Simulation summary

At the PBE level, monoclinic tantalum niobium vanadium oxide (TaNbV2O10) [Pm] ((100)-plane biaxial strain: -0.5%) shows a lattice constant a of 5.511 Å, a lattice constant b of 3.435 Å, a lattice constant c of 11.81 Å, a density of 3.979 g/cm³, a mean distance to the nearest neighbour of 1.787 Å and a shortest distance from V to its first shell of neighbours of 1.640 Å.

At the PBEsol level, L10 MnGa [P4/mmm] (spins alternating (001) planes) shows a lattice constant a of 2.730 Å, a lattice constant c of 3.424 Å, a density of 8.113 g/cm³ and a mean distance to the nearest neighbour of 2.580 Å.

At the WC level, rhombohedral lithium sodium tantalum oxide (LiNaTa2O6) [R3] (remark: doubtful: it includes the strain energy of another functional's geometry) shows a formation energy of -2.7 eV per atom.

According to PBE, trigonal hafnium niobium vanadium nitride (HfNb2V3N6) [P3m1] has a density of states within about 0.4 eV of the Fermi level of 0.392 states/eV per atom.

At the LDA level, MgCdNi4O8 [F-43m] shows a net magnetic moment of 0.2 μB per atom.

According to PBEsol, monoclinic In3GaPAs3 [Pm] ((100)-plane biaxial strain: -1.2%) has a lattice constant a of 6.009 Å, a lattice constant b of 4.139 Å, a lattice constant c of 16.57 Å, a density of 5.396 g/cm³, a mean distance to the nearest neighbour of 2.506 Å and a shortest distance from In to its first shell of neighbours of 2.522 Å.

According to MACE-MPA-0 (machine-learned potential), monoclinic manganese molybdenum germanide (MnMoGe2) [P21] ((001)-plane biaxial strain: +1%) has a volume of 15 Å³ per atom.

According to r²SCAN, monoclinic lanthanum scandium oxide (LaScO3) [P2/m] (remark: doubtful: it includes the strain energy of another functional's geometry) has a formation energy of -3.7 eV per atom.

At the r²SCAN level, monoclinic barium nickel gallium oxide (BaNi2Ga2O7) [C2/c] shows a net magnetic moment of 0.0 μB per atom.

According to optB86b-vdW, rhombohedral hafnium zirconium vanadium selenide (HfZr2VSe8) [R3m] (P = 4 GPa) has a spin polarisation near the Fermi level of 26.96 % and a largest spin moment on one atom of 1.683 μB.

According to PW91, hexagonal potassium lithium telluride (KLiTe2) [P63/mmc] has a lowest optical phonon at the zone centre (negative if imaginary) of -35.72 cm⁻¹.

At the PBE level, trigonal intermetallic AgInSn [P3m1] (in the CuInSn lattice) shows a density of states within about 0.2 eV of the Fermi level of 0.351 states/eV per atom and a mean Fermi velocity of 11.07 10⁵ m/s.